Calculated properties

- cubic Ni2CoSn (F-43m, no. 216): RPA@PBEsol (remark: doubtful: it includes the strain energy of another functional's geometry) formation energy -0.04 eV per atom
- orthorhombic CoPtNi3Al3 (Amm2, no. 38), +0.5% biaxial strain parallel to (010): r²SCAN longest distance from Al to its first shell of neighbours 2.798 Å, strain normal to the (010) plane -0.344 %